Formula; Symmetry; Case; Functional; Remark; Result
amorphous Ga-Zn-O with Ga:Zn = 1:5; -; "Zn atom (neighbours O at 1.91, 1.93, 2.00 and 2.02 Å; nearest metal Zn at 2.78 Å), non-defective cell, melt-quench realization 5"; r2SCAN ΔSCF; "not checked against measurements; a learned potential made the glass"; ΔBE(Zn 2p) relative to the Zn mean in the defect-free film -0.20 eV
Pd at the Mo/TiN coincidence phase boundary, (110) plane of Mo against the N-terminated (111) plane of TiN; -; one solute per 0.98 nm² of interface, lattice-matched at 14:13 surface cells with a 0.8° twist, mismatch strain of 0.2% and -2.7% taken up by TiN; DFT-r2SCAN; "not checked against measurements; an idealized interface, with no sites tried inside the TiN"; impurity segregation energy from substitutional solution in bulk molybdenum, energetically most favourable site (negative if bound) -0.81 eV
bare diamond(100) with symmetric dimers (2×1); -; etch step NF3(g) → F (on 1 C) + NF2 (near the surface, with no covalent bond to it) (NF3 breaking its N-F bond), cell area 1.01 nm²; HSE06-D3(BJ)//r2SCAN+rVV10; "not checked against measurements; r2SCAN+rVV10's magnetism here may be an artefact"; "energy barrier from the adsorbed reactants to the transition state 0.63 eV; E(TS) − E(separated reactants) 0.53 eV; overall forward barrier (maximum energy rise between any two states in reaction order) 0.63 eV"
adsorbed Al(CH3)3 on the Al-terminated ZrAl3(110) slab in the D0₂₃ structure; -; -; detailed balance with unit sticking on r2SCAN+rVV10//rev-vdW-DF2; "the same calculation in rev-vdW-DF2 missed its lab check on binding energies; some starts fell apart, so it may be short-lived"; "log10 of the desorption rate constant in s⁻¹ at 200 °C 3.6; log10 of the desorption rate constant in s⁻¹ at 300 °C 6.1; log10 of the desorption rate constant in s⁻¹ at 400 °C 7.8"
loss of one H atom from adsorbed CH2CHCH2 to the Pt(111) surface, leaving CH2CCH2* and H*; -; -; optB88-vdW//rev-vdW-DF2; the same calculation in rev-vdW-DF2 missed its lab check; activation barrier relative to the adsorbed reactant 0.89 eV
Ni2Si; Pnma; randomly placed Cl atoms on Si sites, 6.2 per 100 lattice sites, or 19% of the Si sites; DFT-PBEsol; many defects may have changed form on relaxing; density of states at the Fermi level 0.50 states/(eV atom)
β-Ga2O3; C2/m; (H(i) + Li(Ga)) complex, Ga site, CN = 4 (O), d_avg = 1.84 Å, M = 2 μB (q = +1), 1 μB (q = 0); DFT-HSE06; -; "(+1/0) defect level above the top of the valence band 1.06 eV; (+1/0) defect level below the bottom of the conduction band 3.15 eV"
CH3OH* → CH3O* + H* on acac-precovered Ir(111) (3.1 acac/nm²); -; 1.61 nm² cell, acac: acetylacetonate; harmonic transition-state theory on rev-vdW-DF2; "this method missed its lab check on clean surfaces' barriers; the layer has a lower arrangement that the search missed; the layer rearranges into a higher form than its reference, and a lower one may exist; the search may have missed a lower arrangement of the layer"; "log10(kf/s⁻¹) at 200 °C 3.9; log10(kf/s⁻¹) at 300 °C 5.2; log10(kf/s⁻¹) at 400 °C 6.1; decadic logarithm of the reactive sticking coefficient at 300 °C in the absence of blocking by the layer -7.1"
initially bare GaN(10-10), after replacing 6.1 N per nm² by 3 F each; -; 0.99 nm² cell; r2SCAN+rVV10; a rebuilt layer, which a real surface needn't reach; "vacuum-referenced VBM of the slab's upper half -8.15 eV; LUMO energy of the top half of the slab with respect to the vacuum level -5.56 eV"
IrO2; P42/mnm; In(O) center, chemical-potential range limited by precipitation of the pure elements or by vacancies forming spontaneously, without other compounds as competing phases; DFT-r2SCAN; not checked against measurements; "heat of solution of bulk indium at the Ir-rich limit 4.44 eV; heat of solution of bulk indium at the O-rich limit 5.87 eV"
amorphous In-Ga-O with In:Ga = 1:5; -; "O atom (bonded to 3 Ga; 2.71 Å from the defect) at interstitial H (charge +1; as a hydroxyl; nearest metals Ga at 2.5 Å, Ga at 2.6 Å, In at 2.8 Å, Ga at 2.8 Å and In at 2.9 Å)"; HSE06 on r2SCAN geometries; "such values missed their lab check; a learned potential made the glass"; ¹⁷O C_Q 5.78 MHz
4H-CSi; -; (N(i) + S(C)) complex, 4H polytype, charge 0, spin 1/2, on the hexagonal site of C, about C1 symmetry, nucleus: C with 4 Si at 1.86 to 1.90 Å, 1.86 Å from the atom with the most spin; PBEsol on HSE06 geometries; "this charge is never the stable one; rough, as it's sensitive to the k-mesh"; "isotropic ¹³C hyperfine coupling constant 21.7 MHz; ¹³C anisotropic hyperfine parameter b (A∥ = a + 2b) 1.72 MHz"
fragmentation of adsorbed Si3H8 into adsorbed SiH3SiHSiH3 and one hydrogen adatom on the Si-terminated (111) face of C54 TiSi2 precovered with fluorine at an areal density of 15.4 atoms/nm²; -; supercell area of 1.36 nm²; r2SCAN+rVV10//rev-vdW-DF2; "the same calculation in rev-vdW-DF2 missed its lab check on clean surfaces' barriers; the layer has a lower arrangement that the search missed; the surface itself rearranges; counts from the reactant's rearranged layer; the top may be too high, as its layer is in a higher form than the reactant's; may include a further rebuilding of the surface; it binds differently on the clean surface; the clean surface's value is doubtful"; change in apparent activation energy relative to the clean surface, both measured from the gas phase 3.04 eV
amorphous In-Ga-O with In:Ga = 1:2; -; "O atom (of a hydroxyl; neighbours Ga at 1.85 Å (which has 4 O), In at 2.20 Å (6 O); H at 1.003 Å; 1.0 Å from the defect) at interstitial H (charge +1; as a hydroxyl; nearest metals Ga at 2.4 Å, Ga at 2.5 Å, In at 2.6 Å, Ga at 2.9 Å and In at 3.3 Å), smeared by 1 eV, energy axis anchored to the peak position measured for ZnO"; LAK with a full core hole on r2SCAN geometries; "not checked against measurements; a learned potential made the glass; includes a lasting rearrangement of the glass"; "σ_peak (O K-edge absorption, 1st of 3 peaks) 0.79 Mb; cross section at the 2nd of 3 maxima in the O K-edge NEXAFS 1.13 Mb; O K-edge XANES peak cross-section (peak 3 of 3) 0.68 Mb"
GaP (space group F-43m) doped with 7.7×10²⁰ cm⁻³ Sn occupying 3.12% of the Ga sublattice; -; periodically repeated neutral dopants, lattice constants fixed at the undoped r2SCAN values, no SOC; LAK on r2SCAN geometries; "the same calculation in HSE06 missed its lab check; the sampled k-points may miss some valleys"; "optical mass m_opt with the donors replaced by host atoms and jellium at the same free-electron count 0.443 m_e; unscreened plasma energy ħω_p of the undoped host at the same electron density in jellium 1.55 eV"
bare zinc-blende ZnS(110); -; C atom (bonded to 3 H and C) of intact adsorbed EtOH, surface concentration Γ = 0.82 nm⁻²; r2SCAN on r2SCAN+rVV10 geometries; -; "ground-state q_Bader(C) 0.05 e; Bader atomic charge q(C) in the core-hole final state, hole charge counted -1.14 e; change in adsorbate Bader electron population from the ground state to the core-hole state (overestimates electron transfer) 0.10"
Sn segregated at the Σ5 (210)[001] symmetric tilt grain boundary in bcc W; -; 0.90 nm² per solute atom; RPBE; only its sign in r2SCAN was checked against measurements; Rice-Wang embrittlement energy per solute atom, signed negative for embrittlers and positive for cohesion enhancers, solute not redistributed after cleavage -1.67 eV
self-supporting (101)-cut sheet of tetragonal anatase (I41/amd) TiO2 made up of 6 layers of cations; -; Dy-doped on Ti sites in a 2×1 cell, 2 Dy and 1 O vacancy per 39 Å² cell, bare, dopants in the middle layers; r2SCAN+rVV10; not checked against measurements; "solution energy (taking up bixbyite Dy2O3 and giving off rutile TiO2) 1.023 eV per Dy; absolute change on doping in the vacuum-level difference between the two faces 0.18 eV"
Zn substituting for Ni at the Σ9 (221)[1-10] symmetric tilt grain boundary in CsCl-type NiAl; -; 0.74 nm² per solute atom; DFT-r2SCAN; "not checked against measurements; the cut leaves faces that lie above the crystal's plain ones"; "Rice-Wang embrittlement energy per solute atom, signed negative for embrittlers and positive for cohesion enhancers, solute not redistributed after cleavage -0.86 eV; change in ideal work of separation per area, solute remaining where cleavage leaves it -0.19 J m⁻²; free surface segregation energy E_seg (bulk NiAl substitutional reference, solute not moved from its as-cleaved site, exothermic negative) -1.67 eV"
amorphous phase of In-Ga-Zn-O with 1:4:1 cation stoichiometry; -; "O atom (bonded to 1 In and 2 Ga; 3.80 Å from the defect) at an O vacancy (charge 0; the missing O was bonded to 1 In and 2 Ga; nearest metals Ga at 1.3 Å, In at 1.9 Å, Ga at 2.0 Å, Zn at 3.3 Å and Ga at 3.4 Å)"; DFT-r2SCAN; "such values missed their lab check; a learned potential made the glass"; "¹⁷O C_Q 6.21 MHz; EFG tensor asymmetry 0.51"
Ge (Fd-3m) with Mg on 3.12% of the Ge sites (1.4×10²¹ cm⁻³); -; periodic array of neutral dopants, at the undoped r2SCAN lattice, no spin-orbit coupling, conduction band edge taken at L; TASK on r2SCAN geometries; not checked against measurements; hole–dopant coupling strength (RMS matrix element × cell volume, Δk = 0.78 Å⁻¹, 0.40 eV from the VBM) 190 eV Å³
amorphous In-Zn-O with In:Zn = 1:1; -; O atom (bonded to 2 In and 2 Zn at 1.97 to 2.24 Å), non-defective cell, melt-quench realization 7; DFT-r2SCAN; "such values missed their lab check; a learned potential made the glass"; "¹⁷O C_Q -2.13 MHz; EFG tensor asymmetry 0.70"
entrance-channel complex of the gas-phase W(OH)3Cl2 + H2O → W(OH)4Cl + HCl protolysis; -; spin doublet; ωB97X-D3(BJ); -; "r_H–Cl (bond formed during the reaction) 2.87 angstrom; Mayer bond order (MBO) of the H–Cl bond created during the reaction 0.00"
α-Al2O3(0001) chlorinated to 5.1 terminal Cl and 5.1 bridging OH per nm²; -; "surface O atom (bonded to 3 Al, and to Al of the adsorbate; 2.6 Å below the adsorbate-free surface's top heavy atom; one of 2 alike) beside the adsorbed product of the step O-H* + AlMe2(OiPr) → O-AlMe(OiPr)* + CH4, surface concentration Γ = 0.73 nm⁻²"; HSE06 ΔSCF on r2SCAN+rVV10 geometries; "its lab check passed, but had no case like this; the product may have lower forms"; "BE(O 1s) relative to E_vac of the surface prior to adsorption (single-line experimental calibration) 538.71 eV; O 1s relative binding energy (substrate line set to zero) 0.63 eV"
Si3N4 on polar-face GaN; -; "N atom (bonded to 1 N at 1.52 Å, 2 Si at 1.90 to 1.92 Å and 1 Ga at 2.14 Å; 0.0 Å from the defect's centre; 1.4 Å into the amorphous Si3N4 from the interface at the Ga face (0001) of GaN) at an N dangling bond (backed by two Si and one Ga) (charge +1; 1.4 Å into the amorphous Si3N4 from the interface at the Ga face (0001) of GaN) in a stack"; r2SCAN ΔSCF on HSE06 geometries; "atoms' shifts narrowly missed their lab check; one small model of the interface"; N 1s chemical shift relative to the same atom in the absence of the defect 1.82 eV
Si52N56H16 model of Si-rich a-SiN:H with 13% hydrogen content; -; reaction Si-Si + HCl → Si-Cl + H-Si of one molecule with one Si-Si bond, one bond, 2.43 Å, low-TS site, attacked Si: 3 N, 1 Si, leaving Si: 1 H, 2 N, 1 Si, at 106°, 110° and 117° to the bond; r2SCAN+rVV10; "barely checked against measurements; the glass is a bond-switching model; probably about 0.2 eV too low, to judge by coupled cluster on molecules; the highest of 2 saddles; the attacked bond doesn't fully break; a higher saddle may lie on the way"; "reaction barrier measured from the free molecule and the empty glass 0.78 eV; barrier to reaction from the molecule's energetically most favourable state beside the bond 1.24 eV"
amorphous In-Zn-O with In:Zn = 5:1; -; "In atom (bonded to 6 O; to 5 O without the defect; 2.82 Å from the defect) at interstitial H (charge +1; as a hydroxyl; nearest metals In at 2.7 Å, Zn at 2.7 Å, In at 2.8 Å, In at 2.9 Å and In at 3.2 Å)"; LAK on r2SCAN geometries; "such values missed their lab check, which had only other elements; a learned potential made the glass; includes a lasting rearrangement of the glass"; quadrupole coupling constant C_Q of ¹¹⁵In 339 MHz
6-cation-layer rutile (P42/mnm) GeO2(110) slab in vacuum; -; bare 2×1 supercell of 36 Å² with 1 Si substituting for Ge, dopants in cation layer 2 from the surface; one-shot HSE06 on r2SCAN+rVV10 orbitals and geometries; not checked against measurements; solution energy (taking up α-cristobalite and giving off rutile GeO2) 0.796 eV per Si
vacant O site with H and F introduced, near the interface of amorphous Al2O3 on amorphous SiO2; -; 1.2 Å into the a-Al2O3 from interface 1; HISS; "one site in one model; a nearby site is lower; a lower state of another sort isn't counted; includes a wider rearrangement of the stack; a lower structure may be missing; not checked against measurements"; "passivation reaction energy (negative if exothermic) exchanging atoms with H2 molecules and F2 molecules, Fermi level at mid-gap of amorphous Al2O3 -5.59 eV; reaction energy of passivation by HF molecule (negative if exothermic), EF at mid-gap of amorphous Al2O3 -2.55 eV"
an O vacancy with added F near the interface of Al-doped HfO2/SiO2 on Si(001); -; 0.5 Å into the amorphous SiO2 from interface 2, the first interface of SiO2 with HfO2; DFT-HSE06; "one site in one model; the passivant doesn't stay bonded at the defect; not checked against measurements"; "F binding energy with respect to the isolated atom, Fermi energy at the centre of the Si band gap (positive if binding is favourable) 5.15 eV; binding energy relative to an isolated F atom with the Fermi level at the Si conduction band minimum (positive = bound) 5.72 eV"
bare monoclinic HfO2(-111); -; ordered monolayer of the phosphonic acid C7H9O3P (R-PO(OH)2 → RPO3H* + H*, R = benzyl, H* on a surface anion), 4.58 molecules per nm², 2 per cell; rev-vdW-DF2; "not checked against measurements; a proton has passed between the heads, so the equation gives their average form"; "energy of reaction per attached molecule starting from the unfunctionalised substrate and the gas (negative if downhill) -2.93 eV; reaction energy per unit area relative to the uncoated surface and gas-phase molecules (negative = favorable) -13.4 eV/nm²"
zinc-blende InP; F-43m; Mn on In's site, in its lowest form at each charge; DFT-r2SCAN; -; "relaxation volume in charge state -1 with the Fermi level at the valence band maximum -8.2 Å³; Ω_rel for q = -1 with EF at the conduction-band minimum -21.9 Å³; dΔE_f/dε for (001) in-plane biaxial strain (positive in tension), q = -1, εF = 0 at the VBM 32 meV/%; strain sensitivity of the charged-state formation energy at the VBM, q = -1, uniaxial tensile stress along [110], signed per unit tensile strain 16 meV/%"